When an oxygen vacancy defect in BaSr₂MgSi₂O₈ in P3̄m1, No. 164 (site 6i at 0.18 0.82 0.68, in the growth that favours it most) is calculated with r2SCAN with HSE06 band edges (remark: further charges may be stable), the energy of defect formation with the Fermi level at the gap centre is 1.18 eV.
We ran r2SCAN with HSE06 band edges on N vacancy in ScGa3N4 in Cm (site 2a at 0.06 0 0.71) (remark: further charges may be stable) and found that its emission bandwidth at room temperature for electron capture by a center of charge +2 is 0.51 eV.
We ran r2SCAN with HSE06 band edges on chlorine on the oxygen site in Bi₂Ge₃O₉ in P6₃/m, No. 176 (site 6h at 0.07 0.8 0.25) and found that its number of unpaired electrons in the +1 charge state is 0.00, its number of unpaired electrons in the 0 charge state is 1 and its number of unpaired electrons in the -1 charge state is 0.00.
We ran r2SCAN with HSE06 band edges on Co on Cd's site in zinc-blende CdS in F-43m and found that its 0–0 transition energy for electron capture starting from charge state +1 is 1.86 eV, its E_rel (e⁻ capture at q = +1) is 0.27 eV, its average phonon energy ⟨ħω⟩ for electron trapping at a defect of charge +1 is 32 meV, its Huang–Rhys factor (lower bound) for electron capture in the +1 charge state is 8.2, its classical barrier for nonradiative electron capture in the +1 charge state is 2.41 eV and its emission peak energy for radiative electron capture in charge state +1 is 1.60 eV.